1. gas-phase insertion SiH(N(CH3)2)3 + SiCl2 → CH3N(CH3)Si(N(CH3)2)(SiHCl2)N(CH3)CH3: PBE0-D3(BJ)//ωB97X-D3(BJ) (remark: the same calculation in ωB97M-V missed its lab check on activation energies) enthalpy of the singlet transition state relative to the separated reactants at 298 K 8.5 kJ/mol